Simulation summary

With DFT-PBEsol, we obtain for anatase-type zirconia an E − E(P3121) of -328.3 meV/atom.

Calculations on 1T-GeS2 (P-3m1) with DFT (LDA) (remark: doubtful: it includes the strain energy of another functional's geometry) yield an E − E(P3121) of -31.04 meV/atom.

With DFT (LDA), we obtain for boron oxide-I (started as P31) (remark: doubtful: it includes the strain energy of another functional's geometry) an E − E(P3121) of -0.01 meV/atom.

Calculations on stishovite (silica) with rigid-ion Morse (force field) yield an E − E(P3121) of 258.9 meV/atom.